Computed values

At the r2SCAN+rVV10 level, a film of ScF3(100) on InP(100), coincidence cell 2 shows a minimum distance across the interface d_min of 2.18 Å.